First-principles data

- the reaction Ir(CH2CHCH)(CO)3* → Ir(CO)3* + CH2CHCH* on Ir(111): harmonic transition-state theory on optB88-vdW//rev-vdW-DF2 (remark: the same calculation in rev-vdW-DF2 missed its lab check on barriers) log10 of the forward rate constant in s⁻¹ (200 °C) 12.9, log10 of the forward rate constant in s⁻¹ (300 °C) 12.9, log10 of the forward rate constant in s⁻¹ (400 °C) 12.9, log10 of the backward rate constant in s⁻¹ (300 °C, per site at unit coverages) 7.3
- the reaction MoCp2Cl2* + Si* → MoCp2Cl* + SiCl* on Mo(110): harmonic transition-state theory on optB88-vdW//rev-vdW-DF2 (remark: the same calculation in rev-vdW-DF2 missed its lab check on barriers; the barrier may be too low, as DFT didn't follow the whole path; the barrier may be far too high, as the path may not begin at the reactant's lowest pose) log10 of the forward rate constant in s⁻¹ (200 °C, per site at unit coverages) -0.9, log10 of the forward rate constant in s⁻¹ (300 °C, per site at unit coverages) 1.5, log10 of the forward rate constant in s⁻¹ (400 °C, per site at unit coverages) 3.3, log10 of the backward rate constant in s⁻¹ (300 °C, per site at unit coverages) -18.5
- the reaction AlClF* → AlF* + Cl* on Al-terminated RuAl(100): harmonic transition-state theory on optB88-vdW//rev-vdW-DF2 (remark: the same calculation in rev-vdW-DF2 missed its lab check on barriers) log10 of the forward rate constant in s⁻¹ (200 °C) 9.4, log10 of the forward rate constant in s⁻¹ (300 °C) 10.0, log10 of the forward rate constant in s⁻¹ (400 °C) 10.4, log10 of the backward rate constant in s⁻¹ (300 °C, per site at unit coverages) 11.3
- decomposition of surface-bound CH3C(O)2CHC(CH)O to surface-bound CH3C(O)2CHC(C)O and hydrogen adatom on Ru(10-11): harmonic transition-state theory on RPBE//rev-vdW-DF2 log10 of the forward rate constant in s⁻¹ (200 °C) 9.5, log10 of the forward rate constant in s⁻¹ (300 °C) 10.2, log10 of the forward rate constant in s⁻¹ (400 °C) 10.7, log10 of the backward rate constant in s⁻¹ (300 °C, per site at unit coverages) 4.8
- the reaction Ni(cyclo[CCHCHCHCH])(NO)* → Ni(NO)* + cyclo[CCHCHCHCH]* on Al/Ni-terminated NiAl(110): harmonic transition-state theory on RPBE//rev-vdW-DF2 (remark: the barrier may be too low, as DFT didn't follow the whole path; DFT didn't follow the whole path) log10 of the forward rate constant in s⁻¹ (200 °C) -3.3, log10 of the forward rate constant in s⁻¹ (300 °C) -0.4, log10 of the forward rate constant in s⁻¹ (400 °C) 1.6, log10 of the backward rate constant in s⁻¹ (300 °C, per site at unit coverages) 1.4
- Ti(CH3)Cl(ads) → TiCl(ads) + CH3(ads) on mixed-terminated (N/Ti) TiN(100): harmonic transition-state theory on r2SCAN+rVV10//rev-vdW-DF2 (remark: the same calculation in rev-vdW-DF2 missed its lab check on barriers) log10 of the forward rate constant in s⁻¹ (200 °C) -4.3, log10 of the forward rate constant in s⁻¹ (300 °C) -1.2, log10 of the forward rate constant in s⁻¹ (400 °C) 1.0, log10 of the backward rate constant in s⁻¹ (300 °C, per site at unit coverages) 9.4
- cleavage of one Al–Cl bond in adsorbed Al(CH3CH(CH2)CH3)Cl2 to give adsorbed Al(CH3CH(CH2)CH3)Cl and Cl on Al-terminated Al3Ta(110): harmonic transition-state theory on r2SCAN+rVV10//rev-vdW-DF2 (remark: the same calculation in rev-vdW-DF2 missed its lab check on barriers) log10 of the forward rate constant in s⁻¹ (200 °C) 6.8, log10 of the forward rate constant in s⁻¹ (300 °C) 7.9, log10 of the forward rate constant in s⁻¹ (400 °C) 8.7, log10 of the backward rate constant in s⁻¹ (300 °C, per site at unit coverages) 11.8, log10 of the reaction probability per collision from the gas (300 °C) 0.0
- decomposition of surface-bound RhCl(PF3) to surface-bound Rh(PF3) and chlorine adatom on Rh(211): harmonic transition-state theory on optB88-vdW//rev-vdW-DF2 (remark: the same calculation in rev-vdW-DF2 missed its lab check on barriers) log10 of the forward rate constant in s⁻¹ (200 °C) 12.4, log10 of the forward rate constant in s⁻¹ (300 °C) 12.4, log10 of the forward rate constant in s⁻¹ (400 °C) 12.4, log10 of the backward rate constant in s⁻¹ (300 °C, per site at unit coverages) 10.9
- reaction Ti(CH3CH(CH2)CH3)Cl3* + H* → TiCl3* + CH3CH(CH3)CH3* on Al-terminated γ-TiAl(110): harmonic transition-state theory on RPBE//rev-vdW-DF2 (remark: a much lower path may exist) log10 of the forward rate constant in s⁻¹ (200 °C, per site at unit coverages) 3.1, log10 of the forward rate constant in s⁻¹ (300 °C, per site at unit coverages) 5.0, log10 of the forward rate constant in s⁻¹ (400 °C, per site at unit coverages) 6.3
- CH2C(C)CH* → CH2CC* + CH* on Si-terminated tetragonal MoSi2(112): harmonic transition-state theory on RPBE//rev-vdW-DF2 (remark: the surface itself rearranges) log10 of the forward rate constant in s⁻¹ (200 °C) -7.1, log10 of the forward rate constant in s⁻¹ (300 °C) -3.5, log10 of the forward rate constant in s⁻¹ (400 °C) -0.9, log10 of the backward rate constant in s⁻¹ (300 °C, per site at unit coverages) -1.0
- the reaction CH3CNHCH3* → CH3CNHCH2* + H* on Ni/Si-terminated NiSi(111): harmonic transition-state theory on RPBE//rev-vdW-DF2 log10 of the forward rate constant in s⁻¹ (200 °C) -3.9, log10 of the forward rate constant in s⁻¹ (300 °C) -1.0, log10 of the forward rate constant in s⁻¹ (400 °C) 1.1, log10 of the backward rate constant in s⁻¹ (300 °C, per site at unit coverages) -3.1
- reaction Mo(N(CH3)2)3(NH)* → Mo(HN(CH3)2)(N(CH3)2)2N* on Mo/N-terminated β-Mo2N(001): harmonic transition-state theory on r2SCAN+rVV10//rev-vdW-DF2 (remark: the same calculation in rev-vdW-DF2 missed its lab check on barriers) log10 of the forward rate constant in s⁻¹ (200 °C) -0.9, log10 of the forward rate constant in s⁻¹ (300 °C) 1.5, log10 of the forward rate constant in s⁻¹ (400 °C) 3.2, log10 of the backward rate constant in s⁻¹ (300 °C) 3.1